First-principles data

Pd₄AuCd (C2/m, no. 12) / DFT-r2SCAN / bulk modulus: 159 GPa
C15 HfW₂ / DFT-r2SCAN / density: 16.62 g/cm³ / energy above competing phases: -166 meV/atom / cohesive energy: 7.60 eV/atom / states at Fermi level: 0.36 per eV per atom [observed: density = 16.8 g/cm³ (approximate)]
RbSn3As3 (Pnma) / r2SCAN+rVV10 / volume: 29.9 Å³/atom
Ti₂SiC (P6₃/mmc, no. 194) / DFT-r2SCAN / mean ε2 of the transitions between bands from 800 to 2500 nm: 21.2 / mean absorption of a small sphere in water from 700 to 1350 nm: 6.5 μm² per μm³ / mean absorption of a small sphere in water from 400 to 700 nm: 12.3 μm² per μm³
YCo₂B₂ (103) (I4/mmm, no. 139), no spin / DFT-r2SCAN / work function: 3.91 eV
TbFeSi (P4/nmm, no. 129) / DFT-r2SCAN / bulk modulus: 93 GPa
Al₅P₃Se₃ (132) (Pmm2, no. 25) / DFT-r2SCAN / surface energy: 0.82 J/m2
La₂InTe (R3̄m, no. 166) / fully quasi-harmonic phonons in HSE06 (with r2SCAN's k-mesh correction) / mean linear thermal expansion at 300 K in the full quasi-harmonic approximation by HSE06: 10.4 10⁻⁶/K
Ti3Rh2In3 (P-62m), spin-orbit: if heavy / phonons alone in r2SCAN, at 300 K / phonon-limited resistivity at 300 K: 55.55 μΩ cm / mean free path of electrons at 300 K in r2SCAN, with any correction for spin-orbit coupling: 5.7 nm
CaIrIn₄ (Pmma, no. 51) / the Boltzmann equation for a metal (on r2SCAN's electron-phonon coupling, with PBEsol's spin-orbit correction) / mean free path of electrons at 300 K in r2SCAN, with any correction for spin-orbit coupling: 14.6 nm / phonon-limited resistivity at 300 K in r2SCAN, with any correction for spin-orbit coupling: 23.43 μΩ cm / resistivity at 300 K of a square wire 8 nm wide in r2SCAN, with any correction for spin-orbit coupling: 31.4 μΩ cm / Drude lifetime of the electrons at 300 K in r2SCAN, with any correction for spin-orbit coupling: 19.1 fs / ratio of the highest to the lowest resistivity by direction: 2.79 / phonon-limited resistivity at 300 K along the best direction: 14.62 μΩ cm
Ba₃In₂O₅Cl₂ (I4/mmm, no. 139) / DFT-HSE06 / theoretical least direct gap: 3.97 eV
Mg2HgCdS4 (I-42m), temperature: 300, mass of: S, mass: 79.0 / Boltzmann equation in r2SCAN+rVV10, with S's mass set to 79 / mean lattice thermal conductivity at 300 K by the Boltzmann equation in r2SCAN, with one element's mass changed: 2.46 W/(m K) / lattice thermal conductivity in its best direction at 300 K by the Boltzmann equation in r2SCAN, with one element's mass changed: 2.89 W/(m K) / lattice thermal conductivity in its worst direction at 300 K by the Boltzmann equation in r2SCAN, with one element's mass changed: 1.60 W/(m K) / ratio of the best direction's lattice thermal conductivity to the worst's at 300 K by the Boltzmann equation in r2SCAN, with one element's mass changed: 1.81 / mean lattice thermal conductivity with one isotope of each element at 300 K by the Boltzmann equation in r2SCAN, with one element's mass changed: 2.49 W/(m K) / mean width of the phonons, as a share of their frequency, at 300 K by the Boltzmann equation in r2SCAN, with one element's mass changed: 2.10 %
tristrontium aluminate (I4/mmm, no. 139) / perturbation theory (r2SCAN) / electronic permittivity, as AMSET was given it: 3.4
Bi₂ZnF₈ (C2/m, no. 12) / DFT-HSE06 / theoretical least direct gap: 6.24 eV / density: 6.46 g/cm³ / energy above competing phases: 11 meV/atom
NaTaN2 (I-42d) / r2SCAN with the gap of HSE06, with independent particles / highest principal long-wave refractive index: 2.32 / energy of the single oscillator that stands for its dispersion: 6.3 eV
Gd2Si2O7 (P-1) / r2SCAN, with HSE06's ε∞ / highest vibration at Γ, with the longitudinal shift: 1080 cm⁻¹